First-principles data

Compound  Space group  Theory  Result
CsUBr5  No. 15  r²SCAN+U  DOS-weighted average of E − E_VBM over occupied Br 4p states -1.68 eV
Ag2SnGeS4  No. 31  r²SCAN  DOS-weighted average of E − E_VBM over occupied Ge 4s states -10.51 eV; number of 4p electrons per germanium atom in filled states 2.2; number of 3p electrons per sulfur atom in filled states 4.7; DOS-weighted average of E − E_VBM over occupied S 3p states -3.07 eV
TlTcCl4  No. 2  r²SCAN+rVV10  DOS-weighted average of E − E_VBM over occupied Cl 3p states -2.60 eV
CsPuVSe4  No. 11  r²SCAN+rVV10  DOS-weighted average of E − E_VBM over occupied V 3d states -2.65 eV; number of 4p electrons per selenium atom in filled states 4.5; DOS-weighted average of E − E_VBM over occupied Se 4p states -2.88 eV
Sn2Se3S  Pmn21  r²SCAN+rVV10  DOS-weighted average of E − E_VBM over occupied S 3p states -2.23 eV
NaTlCo2Cl6  No. 15  r²SCAN+U+rVV10  DOS-weighted average of E − E_VBM over occupied Cl 3p states -2.04 eV
PbFe2I8  No. 12  r²SCAN+U+rVV10  DOS-weighted average of E − E_VBM over occupied I 5p states -1.51 eV
Zn2SiTe4  No. 121  r²SCAN+rVV10  DOS-weighted average of E − E_VBM over occupied Te 5p states -2.31 eV
Hg11Ga4As4Br16  C2/m  r²SCAN+rVV10  DOS-weighted average of E − E_VBM over occupied As 4s states -10.66 eV; number of 4p electrons per arsenic atom in filled states 4.1; DOS-weighted average of E − E_VBM over occupied As 4p states -2.37 eV; number of 4p electrons per bromine atom in filled states 5.4; DOS-weighted average of E − E_VBM over occupied Br 4p states -2.15 eV
K2TlI3  No. 71  r²SCAN+rVV10  DOS-weighted average of E − E_VBM over occupied I 5p states -1.26 eV
Al2BiP  No. 122  r²SCAN+rVV10  DOS-weighted average of E − E_VBM over occupied P 3p states -3.42 eV
BaTh2ZnP4  No. 63  r²SCAN+rVV10  DOS-weighted average of E − E_VBM over occupied Zn 3d states -6.79 eV; number of 3p electrons per phosphorus atom in filled states 4.1; DOS-weighted average of E − E_VBM over occupied P 3p states -1.63 eV
CsNa2CeI6  No. 146  r²SCAN+U  DOS-weighted average of E − E_VBM over occupied I 5p states -1.36 eV
BaAg2GeTe3S  No. 1  r²SCAN+rVV10  DOS-weighted average of E − E_VBM over occupied S 3p states -3.59 eV
Sb4Se3S3  No. 26  r²SCAN+rVV10  DOS-weighted average of E − E_VBM over occupied S 3p states -2.69 eV
BaLaCuTe2Se  No. 63  r²SCAN+rVV10  DOS-weighted average of E − E_VBM over occupied Cu 3d states -1.75 eV; number of 5s electrons per tellurium atom in filled states 1.8; DOS-weighted average of E − E_VBM over occupied Te 5s states -10.36 eV; number of 5p electrons per tellurium atom in filled states 4.9; DOS-weighted average of E − E_VBM over occupied Te 5p states -1.97 eV; number of 4p electrons per selenium atom in filled states 4.9
AgGaTeS  No. 9  r²SCAN+rVV10  DOS-weighted average of E − E_VBM over occupied Te 5s states -11.16 eV; number of 5p electrons per tellurium atom in filled states 4.4; DOS-weighted average of E − E_VBM over occupied Te 5p states -2.54 eV; number of 3p electrons per sulfur atom in filled states 4.7; DOS-weighted average of E − E_VBM over occupied S 3p states -3.68 eV
BaCe2ZnP4  Cmcm  r²SCAN+rVV10  DOS-weighted average of E − E_VBM over occupied Zn 3d states -6.74 eV; number of 3p electrons per phosphorus atom in filled states 4.0; DOS-weighted average of E − E_VBM over occupied P 3p states -1.47 eV
KTlAg2Cl6  No. 146  r²SCAN+rVV10  DOS-weighted average of E − E_VBM over occupied Ag 4d states -2.00 eV; number of 3p electrons per chlorine atom in filled states 5.5; DOS-weighted average of E − E_VBM over occupied Cl 3p states -2.84 eV
K2NpS3  C2/m  r²SCAN+rVV10  DOS-weighted average of E − E_VBM over occupied S 3p states -1.73 eV
RbGd2CuSeS3  Cmcm  r²SCAN  DOS-weighted average of E − E_VBM over occupied Cu 3d states -1.83 eV; number of 4p electrons per selenium atom in filled states 4.9; DOS-weighted average of E − E_VBM over occupied Se 4p states -2.65 eV; number of 3p electrons per sulfur atom in filled states 4.8; DOS-weighted average of E − E_VBM over occupied S 3p states -2.98 eV
K2LaInI6  No. 146  r²SCAN+rVV10  DOS-weighted average of E − E_VBM over occupied In 5s states -2.61 eV; number of 5p electrons per indium atom in filled states 1.0; number of 5p electrons per iodine atom in filled states 5.4; DOS-weighted average of E − E_VBM over occupied I 5p states -1.86 eV
MgCrSnCl6  No. 9  r²SCAN+U+rVV10  DOS-weighted average of E − E_VBM over occupied Cl 3p states -3.84 eV
Pb5Cu2Cl12  No. 12  r²SCAN+rVV10  DOS-weighted average of E − E_VBM over occupied Cl 3p states -3.99 eV
BaSb2Se4  P21/c  r²SCAN+rVV10  DOS-weighted average of E − E_VBM over occupied Se 4p states -2.24 eV
Ca3Bi2Te6  No. 166  r²SCAN+rVV10  DOS-weighted average of E − E_VBM over occupied Te 5p states -2.13 eV
RbGaBr3  P21/c  r²SCAN+rVV10  DOS-weighted average of E − E_VBM over occupied Br 4p states -1.91 eV
Gd2H2I3Cl  No. 156  r²SCAN+rVV10  DOS-weighted average of E − E_VBM over occupied I 5p states -1.67 eV; number of 3p electrons per chlorine atom in filled states 5.4; DOS-weighted average of E − E_VBM over occupied Cl 3p states -3.33 eV
TlFeTiS3  No. 2  r²SCAN  DOS-weighted average of E − E_VBM over occupied Ti 3d states -2.84 eV; number of 3p electrons per sulfur atom in filled states 4.7; DOS-weighted average of E − E_VBM over occupied S 3p states -3.64 eV
BaPdNp2S4  No. 63  r²SCAN  DOS-weighted average of E − E_VBM over occupied Np 5f states -0.74 eV; number of 3p electrons per sulfur atom in filled states 4.7; DOS-weighted average of E − E_VBM over occupied S 3p states -3.91 eV
SnHSe2  Pm  r²SCAN+rVV10  DOS-weighted average of E − E_VBM over occupied Se 4p states -3.13 eV
RbPbGaTe3  Cmcm  r²SCAN+rVV10  DOS-weighted average of E − E_VBM over occupied Ga 4s states -6.89 eV; number of 4p electrons per gallium atom in filled states 1.9; number of 5s electrons per tellurium atom in filled states 1.7; DOS-weighted average of E − E_VBM over occupied Te 5s states -10.77 eV; number of 5p electrons per tellurium atom in filled states 4.5; DOS-weighted average of E − E_VBM over occupied Te 5p states -2.12 eV